We ran optB88-vdW on 1T-platinum disulphide (P-3m1) and found that its C33 is 26.87 GPa, its C44 is 24.81 GPa and its Poisson's ratio (Voigt–Reuss–Hill average) is 0.222.

We ran r²SCAN on Sc3Pd2Cu (P-3m1) (on the lattice of Sc3Au2Cu) and found that its C33 is 131.4 GPa, its C44 is 31.84 GPa, its Poisson's ratio (Voigt–Reuss–Hill average) is 0.331, its polycrystalline longitudinal elastic wave velocity v_l is 4.621 km s⁻¹, its shear sound speed (polycrystalline) is 2.323 km s⁻¹ and its elastic Debye temperature θ_D is 292.4 K.

We ran r²SCAN on Be3ZnSTe3 (R3m) and found that its C33 is 129.9 GPa, its C44 is 36.28 GPa, its Poisson's ratio (Voigt–Reuss–Hill average) is 0.236, its polycrystalline longitudinal elastic wave velocity v_l is 4.914 km s⁻¹, its shear sound speed (polycrystalline) is 2.888 km s⁻¹ and its elastic Debye temperature θ_D is 341.1 K.

When ordered Ge0.25Si0.75 (P-4m2) (on the lattice of SnSi3) is calculated with r²SCAN, the C33 is 114.8 GPa, the C44 is 64.83 GPa, the Poisson's ratio (Voigt–Reuss–Hill average) is 0.085, the polycrystalline longitudinal elastic wave velocity v_l is 6.752 km s⁻¹, the shear sound speed (polycrystalline) is 4.548 km s⁻¹ and the elastic Debye temperature θ_D is 516.9 K.

We ran r²SCAN on Sc4Co3 (R-3m) and found that its C33 is 125.5 GPa, its C44 is 59.36 GPa, its Poisson's ratio (Voigt–Reuss–Hill average) is 0.325, its polycrystalline longitudinal elastic wave velocity v_l is 5.494 km s⁻¹, its shear sound speed (polycrystalline) is 2.797 km s⁻¹ and its elastic Debye temperature θ_D is 364.9 K.

When V8W (I4/mmm) is calculated with r²SCAN, the C33 is 313.3 GPa, the C44 is 27.63 GPa, the Poisson's ratio (Voigt–Reuss–Hill average) is 0.397, the polycrystalline longitudinal elastic wave velocity v_l is 5.752 km s⁻¹, the shear sound speed (polycrystalline) is 2.374 km s⁻¹ and the elastic Debye temperature θ_D is 335.5 K.

We ran PBEsol on Nb2Mn3Au (P63/mmc) and found that its C33 is 397.7 GPa, its C44 is 91.56 GPa, its Poisson's ratio (Voigt–Reuss–Hill average) is 0.315, its polycrystalline longitudinal elastic wave velocity v_l is 5.940 km s⁻¹, its shear sound speed (polycrystalline) is 3.090 km s⁻¹ and its elastic Debye temperature θ_D is 429.5 K.

We ran r²SCAN on Ti2AlO (P63/mmc) and found that its C33 is 298.6 GPa, its C44 is 116.3 GPa, its Poisson's ratio (Voigt–Reuss–Hill average) is 0.238, its polycrystalline longitudinal elastic wave velocity v_l is 8.291 km s⁻¹, its shear sound speed (polycrystalline) is 4.862 km s⁻¹ and its elastic Debye temperature θ_D is 686.0 K.

When LaCdPO (R-3m) is calculated with r²SCAN, the C33 is 144.2 GPa, the C44 is 46.03 GPa, the Poisson's ratio (Voigt–Reuss–Hill average) is 0.272, the polycrystalline longitudinal elastic wave velocity v_l is 4.927 km s⁻¹, the shear sound speed (polycrystalline) is 2.759 km s⁻¹ and the elastic Debye temperature θ_D is 334.5 K.

When BaSrS2O8 (P-3m1) is calculated with LDA, the C33 is 109.0 GPa, the C44 is 36.94 GPa, the Poisson's ratio (Voigt–Reuss–Hill average) is 0.340, the polycrystalline longitudinal elastic wave velocity v_l is 5.412 km s⁻¹, the shear sound speed (polycrystalline) is 2.662 km s⁻¹ and the elastic Debye temperature θ_D is 354.7 K.

We ran PBEsol on LiAg4Zn4 (I4/mmm) and found that its C33 is 124.7 GPa, its C44 is 53.67 GPa, its Poisson's ratio (Voigt–Reuss–Hill average) is 0.370, its polycrystalline longitudinal elastic wave velocity v_l is 3.931 km s⁻¹, its shear sound speed (polycrystalline) is 1.787 km s⁻¹ and its elastic Debye temperature θ_D is 243.4 K.

When Mn3Co (P63/mmc) (at 2 GPa) is calculated with r²SCAN, the C33 is 609.3 GPa, the C44 is 157.8 GPa, the Poisson's ratio (Voigt–Reuss–Hill average) is 0.282, the polycrystalline longitudinal elastic wave velocity v_l is 7.599 km s⁻¹, the shear sound speed (polycrystalline) is 4.187 km s⁻¹ and the elastic Debye temperature θ_D is 641.4 K.